Calculated properties

Within LDA, a neutral Pb vacancy in SnPbSi6 (R3m) (32-atom cell) is found to have a total spin moment per cell of 0.000 Bohr magnetons and a largest atomic spin magnetic moment of 0.000 Bohr magnetons.
The neutral Ta vacancy (VTa) in ScTaO$_{4}$ (C2/c) (24 atoms per supercell) was studied in r2SCAN+rVV10, where its total spin moment per cell equals 5 Bohr magnetons and its largest atomic spin magnetic moment equals 1.022 Bohr magnetons.
Within PBE+D3, substitutional Hg on the Al site (HgAl) (site 1 of 3) in LuAl$_{3}$O$_{6}$ (R3) (on 1 of 12 sublattice sites) is found to have a total spin moment per cell of 1 Bohr magnetons and a largest atomic spin magnetic moment of 0.125 Bohr magnetons.
Within r²SCAN, boron-site zinc in cubic BP (sublattice concentration 1/27) (remark: doubtful) is found to have a total spin moment per cell of 0.411 Bohr magnetons and a largest atomic spin magnetic moment of 0.040 Bohr magnetons.
Within PBEsol, the neutral Sc vacancy (VSc) in YScInN$_{3}$ (Imm2) (30 atoms per supercell) (remark: doubtful: the moment doesn't fit the electron count, so bands are partly filled on this k-mesh) is found to have a total spin moment per cell of 1.399 Bohr magnetons and a largest atomic spin magnetic moment of 0.148 Bohr magnetons.
A neutral Mg vacancy (site 2 of 3) in MgZnO2 (Cm) (36-atom cell) was studied in PBEsol, where its total spin moment per cell equals 2 Bohr magnetons and its largest atomic spin magnetic moment equals 0.250 Bohr magnetons.
A neutral N vacancy (site 1 of 8) in SiGe5N8 (Pm) (28-atom cell) was studied in mBJ, where its total spin moment per cell equals 1 Bohr magnetons and its largest atomic spin magnetic moment equals 0.201 Bohr magnetons.
The neutral W vacancy (VW) in ReO3-type WO$_{3}$ (32 atoms per supercell) was studied in PBEsol, where its total spin moment per cell equals 6 Bohr magnetons.
The neutral Ga vacancy (VGa) (3-fold site) in Ga$_{3}$AsN$_{2}$ (Cmc2$_{1}$) (36 atoms per supercell) was studied in r²SCAN, where its total spin moment per cell equals 1 Bohr magnetons and its largest atomic spin magnetic moment equals 0.352 Bohr magnetons.
Within PBEsol+D3, neutral antisite Sb on the Ga sublattice (SbGa) (site 3 of 4) in Ga$_{4}$AlSb$_{5}$ (Cm) (30 atoms per supercell) (remark: doubtful) is found to have a total spin moment per cell of 0.444 Bohr magnetons and a largest atomic spin magnetic moment of 0.079 Bohr magnetons.
Substitutional Sn on the Nb site (SnNb) in Li$_{2}$BiNbO$_{6}$ (R$\bar{3}$) (on 1 of 4 sublattice sites) was studied in WC, where its total spin moment per cell equals 0.994 Bohr magnetons and its largest atomic spin magnetic moment equals 0.092 Bohr magnetons.
Substitutional N on the O site (NO) (next to 4 Mg and 2 Zn) in Mg$_{3}$ZnO$_{4}$ (Pm$\bar{3}$m) (3.12% N-doped) was studied in PBE (remark: doubtful: the moment doesn't fit the electron count, so bands are partly filled on this k-mesh), where its total spin moment per cell equals 0.631 Bohr magnetons and its largest atomic spin magnetic moment equals 0.184 Bohr magnetons.
Substitutional P on the S site (PS) (site 2 of 2) in Na$_{2}$AgIn$_{3}$S$_{6}$ (C2/m) (on 1 of 18 sublattice sites) was studied in PBE (remark: doubtful), where its total spin moment per cell equals 0.003 Bohr magnetons and its largest atomic spin magnetic moment equals 0.001 Bohr magnetons.
Within PBE, substitutional Zn on the Ga site (ZnGa) in GaAlN$_{2}$ (P3m1) (on 1 of 9 sublattice sites) (remark: doubtful: the moment doesn't fit the electron count, so bands are partly filled on this k-mesh) is found to have a total spin moment per cell of 0.779 Bohr magnetons and a largest atomic spin magnetic moment of 0.104 Bohr magnetons.
Within PBE, the neutral Ge vacancy (VGe) in quartz-type GeO$_{2}$ (27 atoms per supercell) is found to have a total spin moment per cell of 4 Bohr magnetons.
The neutral P vacancy (VP) in a sheet of FePTe$_{3}$ (30 atoms per supercell) was studied in r²SCAN (remark: doubtful: the moment doesn't fit the electron count, so bands are partly filled on this k-mesh), where its total spin moment per cell equals 6.783 Bohr magnetons and its largest atomic spin magnetic moment equals 1.373 Bohr magnetons.
Substitutional B on the C site (BC) (site 2 of 3) in SnC (P6$_{3}$mc) (on 1 of 24 sublattice sites) was studied in revPBE (remark: doubtful), where its total spin moment per cell equals 0.334 Bohr magnetons and its largest atomic spin magnetic moment equals 0.050 Bohr magnetons.
Within AM05, substitutional N on the O site (NO) (2-fold site) in TiO$_{2}$ (Pnma) (12.5% N-doped) is found to have a total spin moment per cell of 1 Bohr magnetons and a largest atomic spin magnetic moment of 0.702 Bohr magnetons.
Within HSE03, substitutional Sn on the Sb site (SnSb) in LiZnSb (F$\bar{4}$3m) (on 1 of 8 sublattice sites) (remark: doubtful) is found to have a total spin moment per cell of 0.250 Bohr magnetons and a largest atomic spin magnetic moment of 0.051 Bohr magnetons.
Substitutional Au on the Pd site (AuPd) in Fe$_{2}$PtPd (Cmmm) (12.5% Au-doped) was studied in PBEsol (remark: doubtful: differences from other cells or methods may come from unequal k-meshes, smearings or other settings), where its total spin moment per cell equals 51.86 Bohr magnetons and its largest atomic spin magnetic moment equals 2.878 Bohr magnetons.
Within revPBE, substitutional Mn on the Cd site (MnCd) (site 6 of 6) in Cd$_{6}$S$_{3}$SeTe$_{2}$ (P3m1) (on 1 of 18 sublattice sites) is found to have a total spin moment per cell of 5 Bohr magnetons and a largest atomic spin magnetic moment of 4.526 Bohr magnetons.
Within WC, substitutional Sn on the Al site (SnAl) (site 1 of 2) in Ga$_{3}$AlN$_{4}$ (P3m1) (16.7% Sn-doped) (remark: doubtful) is found to have a total spin moment per cell of 0.360 Bohr magnetons and a largest atomic spin magnetic moment of 0.059 Bohr magnetons.
Substitutional Si on the Ga site (SiGa) in In$_{3}$GaSe$_{3}$S (P3m1) (on 1 of 4 sublattice sites) was studied in PBEsol+D3(BJ) (remark: doubtful), where its total spin moment per cell equals 0.200 Bohr magnetons and its largest atomic spin magnetic moment equals 0.019 Bohr magnetons.
Sb substituting for Te in ZnHgSTe (Pmm2) (1 in 8) was studied in PBEsol (remark: doubtful), where its total spin moment per cell equals 0.248 Bohr magnetons and its largest atomic spin magnetic moment equals 0.035 Bohr magnetons.